Within HISS, Al3Sc2Ge (R-3m, no. 166) is found to have a lowest zone-centre optic mode frequency (negative when imaginary) of 120.4 cm-1.

Fe3Ru3TiHf2Si3 (Imm2, no. 44) was studied in SCAN+rVV10, where its hole conductivity effective mass (directional harmonic mean) equals 0.306 mₑ.

Ba2N (P4/nmm, no. 129) (with the lattice vectors of Ba2O) was studied in PET-MAD-S 1.6 (machine-learned potential), where its lowest zone-centre optic mode frequency (negative when imaginary) equals 41.53 cm-1.

hexagonal delafossite CuYO2 (+1% (0001) biaxial strain) was studied in TM, where its volume per atom equals 15.5 Å^3/atom.

Within hybrid DFT (HSE06), SnAu2Ba2 (Immm, no. 71) ((100)-plane biaxial strain: +3%, cell clamped out of plane) (remark: without LO-TO splitting) is found to have a maximum zone-center phonon frequency (no LO-TO splitting) of 90 cm-1.

Within hybrid DFT (HSE06), Rb5Cs3Te4 (Pm, no. 6) is found to have a formation energy per atom of -1.10 eV atom⁻¹.

Within rMS-RPBEl, Al5In2As7 (I-4m2, no. 119) (remark: doubtful: it includes the strain energy of another functional's geometry) is found to have a formation energy per atom of -0.43 eV atom⁻¹.

hcp Fe (-1.5% (11-20) biaxial strain) was studied in DFT (PBEsol) (remark: without LO-TO splitting), where its maximum zone-center phonon frequency (no LO-TO splitting) equals 368 cm-1.

InNi2Pt3 (P4/mmm, no. 123) (with the lattice vectors of Pt3Ni2Au) was studied in MS0, where its calculated bandgap equals 0.00 eV.

Ir2CaBaGe6 (Amm2, no. 38) was studied in optB88-vdW, where its density of states N(E) averaged over approximately EF ± 0.2 eV equals 0.374 states/eV per atom.

AlGa2InAs4 (Pmm2, no. 25) was studied in DFT (PBEsol), where its lowest zone-centre optic mode frequency (negative when imaginary) equals 51.90 cm-1, its mean κ_lat (T = 300 K) equals 17.23 W/mK and its orientation-averaged phonon thermal conductivity at 300 K for isotopically pure material equals 17.35 W/mK.

PdKCsSi2 (P-6m2, no. 187) was studied in rev-vdW-DF2, where its calculated bandgap equals 0.47 eV.